CuBe2GaTe4 (I-42m) (temperature: 300, mass of: Be, mass: 65.4) was studied in Boltzmann equation in r2SCAN, with Be's mass set to 65.4, where its directionally averaged κ_L at 300 K from the r2SCAN phonon BTE with one element's mass altered equals 16.03 W/m·K, its lattice thermal conductivity along the most conductive direction at 300 K (BTE, r2SCAN, atomic mass of one element changed) equals 16.75 W/m·K, its κ_lat along the lowest-conductivity axis (T = 300 K, BTE, r²SCAN, mass of one atomic species changed) equals 14.60 W/m·K, its lattice thermal conductivity anisotropy κ_max/κ_min at 300 K with one element's mass changed (BTE, r2SCAN) equals 1.15, its κ_lat (avg., isotopically pure, 300 K, r2SCAN-BTE, mass of one element modified) equals 16.57 W/m·K and its average frequency-normalised phonon broadening at 300 K from Boltzmann transport in r2SCAN with a modified mass for one element equals 0.60 %.
Within Boltzmann equation in r2SCAN+rVV10, with As's mass set to 31, Cd2Sn2AsP3 (No. 5) (temperature: 300, mass of: As, mass: 31.0) is found to have a directionally averaged κ_L at 300 K from the r2SCAN phonon BTE with one element's mass altered of 13.25 W/m·K, a lattice thermal conductivity along the most conductive direction at 300 K (BTE, r2SCAN, atomic mass of one element changed) of 13.92 W/m·K, a κ_lat along the lowest-conductivity axis (T = 300 K, BTE, r²SCAN, mass of one atomic species changed) of 12.44 W/m·K, a lattice thermal conductivity anisotropy κ_max/κ_min at 300 K with one element's mass changed (BTE, r2SCAN) of 1.12, a κ_lat (avg., isotopically pure, 300 K, r2SCAN-BTE, mass of one element modified) of 13.79 W/m·K and an average frequency-normalised phonon broadening at 300 K from Boltzmann transport in r2SCAN with a modified mass for one element of 0.53 %.
Within Boltzmann equation in r2SCAN, with Al's mass set to 114.8, La3AlO6 (No. 36) (temperature: 300, mass of: Al, mass: 114.8) is found to have a directionally averaged κ_L at 300 K from the r2SCAN phonon BTE with one element's mass altered of 2.79 W/m·K, a lattice thermal conductivity along the most conductive direction at 300 K (BTE, r2SCAN, atomic mass of one element changed) of 3.45 W/m·K, a κ_lat along the lowest-conductivity axis (T = 300 K, BTE, r²SCAN, mass of one atomic species changed) of 2.18 W/m·K, a lattice thermal conductivity anisotropy κ_max/κ_min at 300 K with one element's mass changed (BTE, r2SCAN) of 1.58, a κ_lat (avg., isotopically pure, 300 K, r2SCAN-BTE, mass of one element modified) of 2.79 W/m·K and an average frequency-normalised phonon broadening at 300 K from Boltzmann transport in r2SCAN with a modified mass for one element of 2.60 %.
chalcopyrite CGSe (temperature: 300, mass of: Cu, mass: 6.9) was studied in Boltzmann equation in r2SCAN, with Cu's mass set to 6.9, where its directionally averaged κ_L at 300 K from the r2SCAN phonon BTE with one element's mass altered equals 26.73 W/m·K, its lattice thermal conductivity along the most conductive direction at 300 K (BTE, r2SCAN, atomic mass of one element changed) equals 27.28 W/m·K, its κ_lat along the lowest-conductivity axis (T = 300 K, BTE, r²SCAN, mass of one atomic species changed) equals 26.46 W/m·K, its lattice thermal conductivity anisotropy κ_max/κ_min at 300 K with one element's mass changed (BTE, r2SCAN) equals 1.03, its κ_lat (avg., isotopically pure, 300 K, r2SCAN-BTE, mass of one element modified) equals 27.75 W/m·K and its average frequency-normalised phonon broadening at 300 K from Boltzmann transport in r2SCAN with a modified mass for one element equals 2.03 %.
Si2Se (No. 63) (temperature: 300, mass of: Se, mass: 28.0) was studied in Boltzmann equation in r2SCAN+rVV10, with Se's mass set to 28 (remark: without scattering by electrons), where its directionally averaged κ_L at 300 K from the r2SCAN phonon BTE with one element's mass altered equals 29.79 W/m·K, its lattice thermal conductivity along the most conductive direction at 300 K (BTE, r2SCAN, atomic mass of one element changed) equals 46.88 W/m·K, its κ_lat along the lowest-conductivity axis (T = 300 K, BTE, r²SCAN, mass of one atomic species changed) equals 2.91 W/m·K, its lattice thermal conductivity anisotropy κ_max/κ_min at 300 K with one element's mass changed (BTE, r2SCAN) equals 16.09, its κ_lat (avg., isotopically pure, 300 K, r2SCAN-BTE, mass of one element modified) equals 31.66 W/m·K and its lattice thermal conductivity along the a axis at 300 K from the Boltzmann transport equation in r2SCAN with the atomic mass of one element changed equals 39.58 W/m·K.
Within Boltzmann equation in r2SCAN+rVV10, with Ag's mass set to 63.5, AgMgGaTe3 (No. 20) (temperature: 300, mass of: Ag, mass: 63.5) is found to have a directionally averaged κ_L at 300 K from the r2SCAN phonon BTE with one element's mass altered of 2.48 W/m·K, a lattice thermal conductivity along the most conductive direction at 300 K (BTE, r2SCAN, atomic mass of one element changed) of 2.83 W/m·K, a κ_lat along the lowest-conductivity axis (T = 300 K, BTE, r²SCAN, mass of one atomic species changed) of 2.09 W/m·K, a lattice thermal conductivity anisotropy κ_max/κ_min at 300 K with one element's mass changed (BTE, r2SCAN) of 1.35, a κ_lat (avg., isotopically pure, 300 K, r2SCAN-BTE, mass of one element modified) of 2.51 W/m·K and an average frequency-normalised phonon broadening at 300 K from Boltzmann transport in r2SCAN with a modified mass for one element of 2.06 %.
lithium aluminum diselenide (No. 33) (temperature: 300, mass of: Li, mass: 72.0) was studied in Boltzmann equation in r2SCAN, with Li's mass set to 72, where its directionally averaged κ_L at 300 K from the r2SCAN phonon BTE with one element's mass altered equals 3.89 W/m·K, its lattice thermal conductivity along the most conductive direction at 300 K (BTE, r2SCAN, atomic mass of one element changed) equals 4.06 W/m·K, its κ_lat along the lowest-conductivity axis (T = 300 K, BTE, r²SCAN, mass of one atomic species changed) equals 3.73 W/m·K, its lattice thermal conductivity anisotropy κ_max/κ_min at 300 K with one element's mass changed (BTE, r2SCAN) equals 1.09, its κ_lat (avg., isotopically pure, 300 K, r2SCAN-BTE, mass of one element modified) equals 3.96 W/m·K and its average frequency-normalised phonon broadening at 300 K from Boltzmann transport in r2SCAN with a modified mass for one element equals 1.70 %.
Within Boltzmann equation in r2SCAN, with Y's mass set to 45, wakefieldite (yttrium vanadate) (temperature: 300, mass of: Y, mass: 45.0) is found to have a directionally averaged κ_L at 300 K from the r2SCAN phonon BTE with one element's mass altered of 11.48 W/m·K, a lattice thermal conductivity along the most conductive direction at 300 K (BTE, r2SCAN, atomic mass of one element changed) of 14.65 W/m·K, a κ_lat along the lowest-conductivity axis (T = 300 K, BTE, r²SCAN, mass of one atomic species changed) of 9.90 W/m·K, a lattice thermal conductivity anisotropy κ_max/κ_min at 300 K with one element's mass changed (BTE, r2SCAN) of 1.48, a κ_lat (avg., isotopically pure, 300 K, r2SCAN-BTE, mass of one element modified) of 11.50 W/m·K and an average frequency-normalised phonon broadening at 300 K from Boltzmann transport in r2SCAN with a modified mass for one element of 1.62 %.